Simulation summary

RPBE//rev-vdW-DF2 gives the reaction HCOOH* → HCO* + OH* on Ru(0001) precovered with 1.3 cod per nm² (1.59 nm² cell, cod: 1,5-cyclooctadiene) (remark: the clean surface's cell may differ in width) a TS energy shift, covered minus clean surface, gas-referenced of 0.06 eV. rev-vdW-DF2 gives the reaction MoO2(acac)2* → MoO(acac)2* + O* on Mo(110) precovered with 1.1 acac per nm² (1.75 nm² cell, acac: acetylacetonate) (remark: this method missed its lab check on clean surfaces' barriers; the saddle has no imaginary mode on a rigid slab; the search may have missed a lower arrangement of the layer; the clean surface's value is doubtful) a TS energy shift, covered minus clean surface, gas-referenced of -0.01 eV. optB88-vdW//rev-vdW-DF2 predicts that the reaction HCOOH* → HCOO* + H* on Ir(211) precovered with 1.6 (Cp) per nm² (1.82 nm² cell) (remark: the same calculation in rev-vdW-DF2 missed its lab check on clean surfaces' barriers; the clean surface's cell may differ in width) has a TS energy shift, covered minus clean surface, gas-referenced of -0.05 eV. rev-vdW-DF2 gives HCOOH(ad) → CHOH(ad) + O(ad) on Cp/Rh(211) (Cp precoverage 1.7 × 10¹⁴ cm⁻²) (supercell area of 1.78 nm²) (remark: this method missed its lab check on clean surfaces' barriers; the barrier may be too high, as the path starts above the reactants' lowest state; the search may have missed a lower arrangement of the layer; the clean surface's cell may differ in width) a TS energy shift, covered minus clean surface, gas-referenced of 0.24 eV.